cubic CaIn2O4 (Fd-3m) by r²SCAN -> ν (Hill average) 0.365, aggregate compressional wave velocity V_P 5.871 km s⁻¹, transverse sound velocity v_t of the polycrystalline aggregate 2.703 km s⁻¹, Θ_D (elastic) 372.9 K
trigonal RbCaSbI6 (P312) by HSE -> a-axis length 7.960 angstrom, lattice constant c 8.165 angstrom, ρ_calc 3.739 g/cm^3, mean nearest-neighbor separation 3.118 angstrom
CaCu2O3 (Pmmn), -1% biaxial strain in the (001) plane by HSE -> calculated band gap 0.00 eV
RbReF6 (Fm-3m) by LDA (remark: doubtful: it includes the strain energy of another functional's geometry) -> ΔE_f -2.54 eV per atom
orthorhombic NiPd4In (Cmmm), at 6 GPa by CHGNet 0.3.0 (machine-learned potential) -> atomic volume 15.0 Å^3/atom
tetragonal TiRu5Al4 (P4/mmm), at 5 GPa by HSE -> DOS near E_F (about ±0.2 eV) 0.423 states/eV per atom
monoclinic C6F4I2 (P2_1/c), ε_biax = +2% in the (001) plane, all other strains zero by r2SCAN+rVV10+SOC -> calculated direct band gap 3.170 eV
monoclinic Pd5AuAgIn5 (Cm), (100) in-plane biaxial strain of -1% by r²SCAN -> longest Pd bond length in the first coordination shell 2.848 angstrom, out-of-plane strain normal to (100) 0.827 %